At the DFT-r2SCAN level, dissolved Zr in NbAl3 (I4/mmm, No. 139) (Δμi ≤ 0 and vacancy E_f ≥ 0 as the only bounds on the rich limits, no limits from other compounds) (remark: this method missed its lab check) shows an activation energy for Al-vacancy-mediated diffusion at equilibrium under Nb-rich conditions, referenced to the most stable site of 3.25 eV and an activation energy for Al-vacancy-mediated diffusion at equilibrium under Al-rich conditions, referenced to the most stable site of 6.46 eV.